r²SCAN+rVV10 run on OH-covered m-HfO2(-111) (terminal hydroxyls: 2.3 nm⁻², bridging hydroxyls: 2.3 nm⁻²), reaction O-H* + Hf(NEtMe)4 → O-Hf(NEtMe)3* + HNEtMe (Hf(NEtMe)4 = tetrakis(ethylmethylamido)hafnium), slab cell with a surface area of 1.31 nm² finished: dTS(H–N) of the bond formed in the reaction = 1.45 Å, dTS(Hf–O) of the bond formed in the reaction = 2.77 Å, dTS(O–H) of the bond cleaved in the reaction = 1.13 Å, dTS(Hf–N) of the bond cleaved in the reaction = 2.28 Å, lower limit of the transition-state imaginary frequency = 400 cm-1, zero-point correction to the TS energy referenced to the separated reactants = 0.16 eV